Computed values

La2Pt8As (space group Amm2) | DFT-r2SCAN | volume 19 Å³ per atom
monoclinic K₂Sc₆Se₆S₃ (space group P2/m) | DFT-r2SCAN | density 3.90 g/cm³ | energy above competing phases 32 meV/atom | cohesive energy 4.91 eV/atom | states at Fermi level 0.21 per eV per atom
TiVB3 (space group Pmma) | DFT-r2SCAN | calculated band gap 0.0 eV
rhombohedral Au₃AlO₂ (space group R3̄m) | DFT-r2SCAN | volume 13 Å³ per atom
trigonal MnCo₂Rh₆ (space group P3̄1m) | DFT-r2SCAN | largest atomic moment 3.61 μB | magnetisation 0.18 T | size of the spin polarisation at Fermi level 5 % | lead of parallel spins over the best other order -45 meV per magnetic atom
Mg16Pt9 (space group F-43m), neutral Pt vacancy | DFT-r2SCAN | change of the net moment by a vacancy 0.00 μB
trigonal Mg₆Zr₂C(0001) surface (space group P3̄m1), slab: large | the study of adsorption in BEEF-vdW (on RPBE's structures) | spread of the adsorption energy of H over BEEF-vdW's ensemble 0.16 eV | spread of the adsorption energy of N over BEEF-vdW's ensemble 0.70 eV | spread of the adsorption energy of H less that of N over BEEF-vdW's ensemble 0.55 eV
trigonal Ge₅O(AsO₄)₆ (space group P3̄1c) | G0W0@r²SCAN (with r²SCAN's spin-orbit coupling added) | calculated least direct gap by G0W0 with spin-orbit coupling 5.91 eV | calculated excess of the least direct gap over the band gap by G0W0 with spin-orbit coupling 0.00 eV